Calculated properties

tetragonal MnCoPt3Fe3 (space group P-4m2) by DFT (r2SCAN) (remark: doubtful: it includes the strain energy of another functional's geometry) -> formation energy -0.29 eV per atom
triclinic InGaAl2Sb4 (space group P1), P1 chemical order, 58% hetero-pairs by PET-MAD-S 1.6 (machine-learned potential) -> formation energy -0.24 eV per atom
monoclinic Mn2AlSb (space group P2_1) by LAK (remark: doubtful: it includes the strain energy of another functional's geometry) -> formation energy 0.14 eV per atom
hexagonal TiReSe4 (space group P-6m2) by rev-vdW-DF2 -> formation energy -0.58 eV per atom
rhombohedral Pb3W2O9 (space group R-3c) by DFT-LDA -> formation energy -1.99 eV per atom
trigonal VTaNbC3 (space group P3m1) by DFT (PBE) (remark: doubtful: it includes the strain energy of another functional's geometry) -> formation energy -0.54 eV per atom
Ga3AlP2N2 (space group P3m1) by PET-MAD-S 1.6 (machine-learned potential) -> formation energy -0.38 eV per atom
monoclinic AuBiTe4 (space group P2/m) by DFT (PBEsol) -> formation energy -0.09 eV per atom